Task: estimate the LAK on r2SCAN geometries result for a Ga atom (neighbours O at 1.77, 1.82 and 1.83 Å; H at 1.67 Å; nearest metal Zn at 2.86 Å; 1.67 Å from the defect) at an O vacancy holding one H (charge -1; as H on metal; the missing O was bonded to 1 In, 1 Ga and 2 Zn; nearest metals Zn at 1.9 Å, Ga at 1.9 Å, In at 2.2 Å, Zn at 2.3 Å and Zn at 3.4 Å) in amorphous In-Ga-Zn oxide (In:Ga:Zn = 5:1:6) (remark: such values missed their lab check; a learned potential made the glass; it may ionize in a larger cell; metals trap two of the electrons, and in HSE06 such forms are almost never as stable as charge +1).
Answer: nuclear quadrupole coupling constant C_Q of ⁷¹Ga 25.7 MHz and asymmetry ηQ of the quadrupole coupling tensor 0.43

Q: What does r²SCAN give for a Ga atom (bonded to 4 O; 2.84 Å from the defect) at an O vacancy (charge 0; the missing O was bonded to 1 In and 2 Zn; nearest metals Zn at 1.9 Å, In at 1.9 Å, Zn at 2.3 Å, Ga at 2.8 Å and Ga at 3.0 Å) in amorphous-phase InGaZnO4 (remark: such values missed their lab check; a learned potential made the glass)?
A: The nuclear quadrupole coupling constant C_Q of ⁷¹Ga is 17.0 MHz and the asymmetry ηQ of the quadrupole coupling tensor is 0.38.

Q: What does r²SCAN give for a Ga atom (bonded to 4 O at 1.82 to 1.89 Å) in non-crystalline Ga-Zn oxide of metal composition Ga:Zn = 5:1 (quenched sample no. 2, free of defects) (remark: such values missed their lab check; a learned potential made the glass; the sign means little, as η is near 1)?
A: The nuclear quadrupole coupling constant C_Q of ⁷¹Ga is -9.0 MHz and the asymmetry ηQ of the quadrupole coupling tensor is 0.90.

Task: estimate the HSE06 on r2SCAN geometries result for a Ga atom (bonded to 4 O at 1.82 to 1.91 Å) in non-crystalline Ga-Zn oxide of metal composition Ga:Zn = 1:5 (quenched sample no. 1, free of defects) (remark: such values missed their lab check; a learned potential made the glass).
Answer: nuclear quadrupole coupling constant C_Q of ⁷¹Ga 18.4 MHz

Task: estimate the LAK on r2SCAN geometries result for a Ga atom (bonded to 5 O; 3.71 Å from the defect) at an O vacancy holding one H (charge -1; as H on metal; the missing O was bonded to 3 Ga; nearest metals Ga at 1.7 Å, Ga at 1.8 Å, Ga at 2.5 Å, Ga at 3.0 Å and Ga at 3.7 Å) in amorphous-phase Ga2O3 (remark: such values missed their lab check; a learned potential made the glass; metals trap two of the electrons, and in HSE06 such forms are almost never as stable as charge +1).
Answer: nuclear quadrupole coupling constant C_Q of ⁷¹Ga 10.1 MHz

Q: What does r²SCAN give for a Ga atom (bonded to 4 O; 3.05 Å from the defect) at an O vacancy (charge 0; the missing O was bonded to 1 Ga and 3 Zn; nearest metals Zn at 1.4 Å, Ga at 1.6 Å, Zn at 2.0 Å, Zn at 2.0 Å and Ga at 3.1 Å) in amorphous indium gallium zinc oxide with an atomic ratio of In:Ga:Zn = 1:3:2 (remark: such values missed their lab check; a learned potential made the glass)?
A: The nuclear quadrupole coupling constant C_Q of ⁷¹Ga is 14.3 MHz and the asymmetry ηQ of the quadrupole coupling tensor is 0.65.

Q: What does LAK on r2SCAN geometries give for a Ga atom (neighbours O at 1.81, 1.83 and 1.88 Å; H at 1.66 Å; nearest metal Ga at 3.04 Å; 1.66 Å from the defect) at an O vacancy holding one H (charge +1; as H on metal; the missing O was bonded to 2 In and 1 Ga; nearest metals Ga at 1.9 Å, In at 2.2 Å, In at 2.4 Å, Ga at 3.0 Å and Ga at 3.4 Å) in non-crystalline In-Ga oxide of metal composition In:Ga = 1:2 (remark: such values missed their lab check; a learned potential made the glass)?
A: The nuclear quadrupole coupling constant C_Q of ⁷¹Ga is 20.2 MHz and the asymmetry ηQ of the quadrupole coupling tensor is 0.49.

Task: estimate the HSE06 on r2SCAN geometries result for a Ga atom (bonded to 4 O; 2.87 Å from the defect) at an O vacancy (charge 0; the missing O was bonded to 1 In and 2 Ga; nearest metals Ga at 1.5 Å, In at 1.7 Å, Ga at 2.9 Å, In at 3.0 Å and Zn at 3.2 Å) in amorphous indium gallium zinc oxide with an atomic ratio of In:Ga:Zn = 4:2:3 (remark: such values missed their lab check; a learned potential made the glass).
Answer: nuclear quadrupole coupling constant C_Q of ⁷¹Ga 36.4 MHz

Q: What does r²SCAN give for a Ga atom (bonded to 4 O; 3.86 Å from the defect) at an O vacancy (charge +2; the missing O was bonded to 2 In and 1 Ga; nearest metals Ga at 1.9 Å, In at 2.2 Å, In at 2.2 Å, In at 3.4 Å and In at 3.8 Å) in amorphous indium gallium zinc oxide with an atomic ratio of In:Ga:Zn = 3:1:1 (remark: such values missed their lab check; a learned potential made the glass; includes a lasting rearrangement of the glass)?
A: The nuclear quadrupole coupling constant C_Q of ⁷¹Ga is 19.0 MHz and the asymmetry ηQ of the quadrupole coupling tensor is 0.28.

Task: estimate the HSE06 on r2SCAN geometries result for a Ga atom (bonded to 4 O; 3.55 Å from the defect) at an O vacancy (charge 0; the missing O was bonded to 1 In and 2 Ga; nearest metals Ga at 1.5 Å, Ga at 1.5 Å, In at 2.3 Å, Ga at 2.7 Å and Ga at 3.5 Å) in amorphous In-Ga-Zn oxide (In:Ga:Zn = 2:3:1) (remark: such values missed their lab check; a learned potential made the glass).
Answer: nuclear quadrupole coupling constant C_Q of ⁷¹Ga -23.9 MHz

Q: What does HSE06 on r2SCAN geometries give for a Ga atom (neighbours O at 1.89, 1.90, 1.93 and 2.20 Å; H at 1.55 Å; nearest metal Ga at 2.69 Å; 1.55 Å from the defect) at an O vacancy holding one H (charge -1; as H on metal; the missing O was bonded to 3 Ga; nearest metals Ga at 2.1 Å, Ga at 2.2 Å, Ga at 2.3 Å, Ga at 3.1 Å and Ga at 3.7 Å) in amorphous In-Ga oxide (In:Ga = 1:5) (remark: such values missed their lab check; a learned potential made the glass; metals trap two of the electrons, and in HSE06 such forms are almost never as stable as charge +1; includes a lasting rearrangement of the glass)?
A: The nuclear quadrupole coupling constant C_Q of ⁷¹Ga is -31.4 MHz and the asymmetry ηQ of the quadrupole coupling tensor is 0.51.

Q: What does LAK on r2SCAN geometries give for a Ga atom (bonded to 4 O; to 5 O without the defect; 2.11 Å from the defect) at an O vacancy holding two H (charge +2; as one H on metal and a hydroxyl; the missing O was bonded to 3 In and 1 Ga; nearest metals In at 2.1 Å, Ga at 2.1 Å, In at 2.4 Å, In at 2.6 Å and In at 3.3 Å) in non-crystalline In-Ga oxide of metal composition In:Ga = 2:1 (remark: such values missed their lab check; a learned potential made the glass)?
A: The nuclear quadrupole coupling constant C_Q of ⁷¹Ga is 22.5 MHz.

Task: estimate the LAK on r2SCAN geometries result for a Ga atom (bonded to 4 O; 2.59 Å from the defect) at interstitial H (charge +1; as a hydroxyl; nearest metals In at 2.6 Å, Ga at 2.6 Å, In at 2.6 Å, Ga at 2.6 Å and In at 2.9 Å) in amorphous In-Ga-Zn oxide (In:Ga:Zn = 2:1:1) (remark: such values missed their lab check; a learned potential made the glass; includes a lasting rearrangement of the glass).
Answer: nuclear quadrupole coupling constant C_Q of ⁷¹Ga -14.4 MHz

Q: What does r²SCAN give for a Ga atom (bonded to 4 O; 2.54 Å from the defect) at an O vacancy holding one H (charge -1; as H on metal; the missing O was bonded to 1 In and 2 Ga; nearest metals In at 1.5 Å, Ga at 1.7 Å, Ga at 2.7 Å, Ga at 3.5 Å and In at 3.7 Å) in amorphous In-Ga oxide (In:Ga = 1:1) (remark: such values missed their lab check; a learned potential made the glass; metals trap two of the electrons, and in HSE06 such forms are almost never as stable as charge +1)?
A: The nuclear quadrupole coupling constant C_Q of ⁷¹Ga is 22.1 MHz and the asymmetry ηQ of the quadrupole coupling tensor is 0.72.

Q: What does r2SCAN with semicore states give for a Ga atom (bonded to 4 O at 1.79 to 1.93 Å) in non-crystalline Ga-Zn oxide of metal composition Ga:Zn = 1:2 (quenched sample no. 2, free of defects) (remark: such values missed their lab check; a learned potential made the glass)?
A: The nuclear quadrupole coupling constant C_Q of ⁷¹Ga is -22.9 MHz.

Task: estimate the HSE06 on r2SCAN geometries result for a Ga atom (bonded to 4 O; 2.51 Å from the defect) at interstitial H (charge +1; as a hydroxyl; nearest metals Zn at 2.5 Å, Ga at 2.5 Å, In at 2.6 Å, In at 2.8 Å and In at 2.9 Å) in amorphous In-Ga-Zn oxide (In:Ga:Zn = 3:1:2) (remark: such values missed their lab check; a learned potential made the glass; the sign means little, as η is near 1).
Answer: nuclear quadrupole coupling constant C_Q of ⁷¹Ga 8.4 MHz

Task: estimate the LAK on r2SCAN geometries result for a Ga atom (bonded to 4 O at 1.82 to 1.91 Å) (the higher in coupling of 2 such) in amorphous In-Ga-Zn oxide (In:Ga:Zn = 1:1:2) (defect-free, quenched sample 1) (remark: such values missed their lab check; a learned potential made the glass).
Answer: nuclear quadrupole coupling constant C_Q of ⁷¹Ga 22.1 MHz

Q: What does HSE06 on r2SCAN geometries give for a Ga atom (bonded to 4 O; 3.02 Å from the defect) at an O vacancy (charge +2; the missing O was bonded to 2 Ga and 1 Zn; nearest metals Zn at 2.6 Å, Ga at 2.9 Å, Ga at 3.0 Å, Ga at 3.1 Å and Ga at 3.2 Å) in non-crystalline Ga-Zn oxide of metal composition Ga:Zn = 2:1 (remark: such values missed their lab check; a learned potential made the glass)?
A: The nuclear quadrupole coupling constant C_Q of ⁷¹Ga is 23.4 MHz.

Q: What does r²SCAN give for a Ga atom (bonded to 4 O at 1.84 to 1.89 Å) (the higher in coupling of 2 such) in amorphous indium gallium zinc oxide with an atomic ratio of In:Ga:Zn = 2:1:3 (quenched sample no. 2, free of defects) (remark: such values missed their lab check; a learned potential made the glass)?
A: The nuclear quadrupole coupling constant C_Q of ⁷¹Ga is 15.5 MHz and the asymmetry ηQ of the quadrupole coupling tensor is 0.39.

Task: estimate the HSE06 on r2SCAN geometries result for a Ga atom (bonded to 4 O at 1.85 to 1.88 Å) in amorphous indium gallium zinc oxide with an atomic ratio of In:Ga:Zn = 2:2:1 (quenched sample no. 2, free of defects) (remark: such values missed their lab check; a learned potential made the glass).
Answer: nuclear quadrupole coupling constant C_Q of ⁷¹Ga 15.9 MHz

Task: estimate the HSE06 on r2SCAN geometries result for a Ga atom (bonded to 4 O at 1.83 to 1.89 Å) (the 3rd highest in coupling of 3 such) in amorphous indium gallium zinc oxide with an atomic ratio of In:Ga:Zn = 1:4:1 (quenched sample no. 2, free of defects) (remark: such values missed their lab check; a learned potential made the glass).
Answer: nuclear quadrupole coupling constant C_Q of ⁷¹Ga -5.5 MHz

Q: What does LAK on r2SCAN geometries give for a Ga atom (bonded to 4 O at 1.81 to 1.88 Å) (the lower in coupling of 2 such) in amorphous indium gallium zinc oxide with an atomic ratio of In:Ga:Zn = 3:2:1 (quenched sample no. 2, free of defects) (remark: such values missed their lab check; a learned potential made the glass)?
A: The nuclear quadrupole coupling constant C_Q of ⁷¹Ga is 11.8 MHz.

Q: What does HSE06 on r2SCAN geometries give for a Ga atom (bonded to 5 O; 3.35 Å from the defect) at an O vacancy (charge 0; the missing O was bonded to 3 In and 1 Ga; nearest metals Ga at 1.5 Å, In at 1.8 Å, In at 2.4 Å, In at 3.3 Å and Ga at 3.3 Å) in non-crystalline In-Ga oxide of metal composition In:Ga = 3:1 (remark: such values missed their lab check; a learned potential made the glass)?
A: The nuclear quadrupole coupling constant C_Q of ⁷¹Ga is 14.3 MHz.

Task: estimate the r2SCAN with semicore states result for a Ga atom (bonded to 5 O at 1.84 to 2.06 Å) in amorphous indium gallium zinc oxide with an atomic ratio of In:Ga:Zn = 5:1:3 (quenched sample no. 4, free of defects) (remark: such values missed their lab check; a learned potential made the glass).
Answer: nuclear quadrupole coupling constant C_Q of ⁷¹Ga -15.0 MHz